Computed values

The point defect V_Te^0 (site 3 of 5) in Pt4TiSe5Te5 (space group P3m1, No. 156) (45-atom cell, from the pure elements) was studied in rVV10, where its energy of formation equals 1.35 eV.

The point defect O_i^0 in CuYO3 (space group Pnma, No. 62) (40-atom cell, from the pure elements) was studied in SOGGA (remark: doubtful: it includes the strain energy of another functional's geometry), where its energy of formation equals 1.32 eV.

Within DFT-HSE06, a neutral C vacancy (site 5 of 5) in TaNbC2 (space group P-1) (32-atom cell, from the pure elements) (remark: doubtful: it includes the strain energy of another functional's geometry) is found to have an energy of formation of 0.27 eV.

A neutral Ga vacancy in Ti2Ru3Ga (space group P4/mmm) (24-atom cell, from the pure elements) was studied in BEEF-vdW (remark: doubtful: it includes the strain energy of another functional's geometry), where its energy of formation equals 3.10 eV.

The point defect H_i^0 in GaCrMg14 (space group P-6m2, No. 187) (32-atom cell, from the pure elements) was studied in SCAN+rVV10 (remark: doubtful: it includes the strain energy of another functional's geometry), where its energy of formation equals 0.02 eV.

Within PET-OMat-S (machine-learned potential), the point defect V_Co^0 in SnCo4Sb12 (space group Im-3, No. 204) (34-atom cell, from the pure elements) is found to have an energy of formation of 1.48 eV.

A neutral Sb interstitial in CaCu6Sb4 (space group P3) (33-atom cell, from the pure elements) was studied in DFT-r2SCAN, where its energy of formation equals 2.36 eV.

The point defect Mg_Rh^0 in Ga4Rh2Mg (space group P4_2/mnm, No. 136) (28-atom cell, from the pure elements) was studied in DFT (LDA) (remark: doubtful: it includes the strain energy of another functional's geometry), where its energy of formation equals 1.62 eV.

Within AM05, the point defect Pb_Se^0 (next to 6 Pb) in SnPb4S3Se2 (space group Imm2, No. 44) (30-atom cell, from the pure elements) (remark: doubtful: it includes the strain energy of another functional's geometry) is found to have an energy of formation of 2.90 eV.

A neutral Ir vacancy in Sc4Ir2Pt (space group R-3m) (28-atom cell, from the pure elements) was studied in DFT-PBEsol, where its energy of formation equals 2.86 eV.

Within DFT-HSE06, the point defect Sn_i^0 in Sn2Hf2S5Te3 (space group Cm, No. 8) (36-atom cell, from the pure elements) (remark: doubtful: it includes the strain energy of another functional's geometry) is found to have an energy of formation of -0.03 eV.

Within SOGGA11, a neutral Mo-on-Ag antisite in NbMo5PtAg (space group Pmm2) (32-atom cell, from the pure elements) (remark: doubtful: it includes the strain energy of another functional's geometry) is found to have an energy of formation of -1.52 eV.

The point defect Nb_Ti^0 (site 1 of 3) in Ti3NbO8 (space group Pmm2, No. 25) (24-atom cell, from the pure elements) was studied in DFT-r2SCAN, where its energy of formation equals 2.32 eV.

The point defect V_Mg^0 (11-fold site) in Sn2Mg5 (space group C2/c, No. 15) (28-atom cell, Mg-rich) was studied in PET-MAD-S 1.6 (machine-learned potential), where its energy of formation equals 0.17 eV.

Within r²SCAN+D3(BJ), a neutral O interstitial in Hg2Zn4SeTe5 (space group P3m1) (36-atom cell, from the pure elements) is found to have an energy of formation of -0.38 eV.

The point defect Al_Hf^0 in Al8IrHf2 (space group P4/mmm, No. 123) (33-atom cell, from the pure elements) was studied in DFT-PBEsol, where its energy of formation equals 1.89 eV.